Simulation summary

Calculations on Ta2W3Mo2 (R-3m, #166) with DFT (r2SCAN) yield an adsorption energy of H2O calculated with the r²SCAN functional of -0.89 eV, an adsorption energy of NH3 calculated with the r²SCAN functional of -1.26 eV and an E_ads(H2O) − E_ads(NH3) (r2SCAN) of 0.371 eV.